First-principles data

When NaH (sodium hydride) (P6$_{3}$/mmc) (carriers: holes) is calculated with PBEsol, with the gap widened to HSE06's, the electronic permittivity with the gap widened to HSE06's is 2.9 and the static permittivity with the gap widened to HSE06's is 9.6.

When BaSbO$_{3}$Br (R$\bar{3}$) is calculated with HSE06, the calculated band gap is 4.16 eV.

We ran PBEsol on RbSi$_{2}$P$_{3}$ (P$\bar{4}$m2) and found that its density is 3.00 g/cm³ and its states at Fermi level is 0.20 per eV per atom.

We ran r²SCAN on YH$_{3}$ (yttrium trihydride) (P6$_{3}$/mmc) and found that its calculated band gap is 0.00 eV. As measured, YH3 (P-3c1) has an optical gap of 2.8 eV.

When Li$_{2}$AuPSe$_{4}$ (I$\bar{4}$) is calculated with DD-r2SCANH with spin-orbit coupling, the excess of the least direct gap over the band gap by DD-r2SCANH is 0.00 eV.

When InAlTe2 (I4/mcm) is calculated with rev-vdW-DF2, the density is 5.43 g/cm³ and the energy above competing phases is -43 meV/atom.

We ran r2SCAN+rVV10 on RbIn$_{3}$ (P4/nmm) and found that its highest plasma frequency of any direction is 4.40 eV and its difference between the highest and the lowest plasma frequency is 2.48 eV.

When RuSi$_{2}$ (Cmce) is calculated with r²SCAN, the energy of formation is -0.57 eV/atom. In the lab, RuSi2 (phase not stated) shows a formation enthalpy of -16 kcal/mol, or -0.231 eV/atom (298 K).